- bare a-InGaZnO$_4$ surface, surface Zn atom (bonded to 3 O, and to O of the adsorbate; 1.6 Å below the adsorbate-free surface's top heavy atom) beside intact adsorbed EtOH, coverage 0.86 per nm²: r²SCAN+rVV10 (remark: one small patch, and a learned potential made the glass) shortest Zn–O bond length 1.90 Å, distance from Zn to its farthest bonded O neighbor 2.03 Å, bond length between surface Zn and adsorbate O 2.01 Å